Fe2CaC2 (I4/mmm, tetragonal) by DFT (r2SCAN) -> cell volume per atom 12 Å³ per atom
Al6Ru2W (Fmmm, orthorhombic) by PET-OMat-S (machine-learned potential) -> cell volume per atom 15 Å³ per atom
Ge6SiC (P3m1, trigonal), ε_biax = -2.4% in the (0001) plane by DFT-LDA -> average DOS within approximately ±0.2 eV of the Fermi level 0.091 states/eV per atom
TaMo2Se2Te4 (P3m1, trigonal) by SCAN+rVV10 (remark: doubtful: it includes the strain energy of another functional's geometry) -> E_f -0.4 eV atom⁻¹
Cs3Cl2Br (P-6m2, hexagonal), ε_[0001] = -0.8%, uniaxial by DFT-LDA (remark: doubtful) -> hole eff. mass (directional harmonic avg.) 3.615 m₀
MoCo2Ti (I4/mmm), at 5 GPa by PET-OMat-S (machine-learned potential) -> cell volume per atom 13 Å³ per atom
Sc2GaN3 (Imm2, orthorhombic) by DFT (r2SCAN) -> median photon energy hν for optical transitions 6.175 eV
AgSc5S8 (F-43m, cubic) by hybrid DFT (HSE06) -> lattice parameter a 10.74 Å, density 3.160 g/cm^3, average distance from each atom to its closest neighbor 2.501 Å, min. Sc–1NN distance 2.472 Å, d_max from Sc to its first coordination shell 2.661 Å